Simulation summary

Q: What does GGA-PBEsol give for Cl substituting for Te (next to 1 Cd and 3 Mg) in MgCdZnTe3 (P63mc) (1 in 18)?
A: The ΔE_sub is 0.04 eV.